First-principles data

## Mg$_{2}$Zr$_{2}$PdAuIn$_{2}$ (space group P$\bar{4}$m2, tetragonal)
SOGGA results
remark: doubtful
ΔH$_{mix}$ relative to MgZrPdIn (F$\bar{4}$3m) and MgZrAuIn (F$\bar{4}$3m): -6.841 meV per atom